First-principles data

Q: What does DFT (r2SCAN) give for MgCuSi2As4 (space group I-4)?
A: The bulk modulus is 72 GPa.

Q: What does DFT (r2SCAN) give for La3Ni (space group Pnma)?
A: The reflectance (450 nm) is 60 %, the reflectance (550 nm) is 63 %, the reflectance (633 nm) is 64 % and the reflectance (650 nm) is 64 %.

Task: estimate the DFT (r2SCAN) result for zirconium niobium tin carbide (ZrNb3Sn2C2) (space group P3m1, no. 156).
Answer: reflectance (450 nm) 47 %, reflectance (550 nm) 45 %, reflectance (633 nm) 48 % and reflectance (650 nm) 50 %

Q: What does DFT (r2SCAN) give for the Ba-Au-Sn compound Ba3Au2Sn7 (space group Cmmm, no. 65)?
A: The nearest neighbours (Au–Sn) is 2.72 Å and the nearest neighbours (Ba–Sn) is 3.48 Å.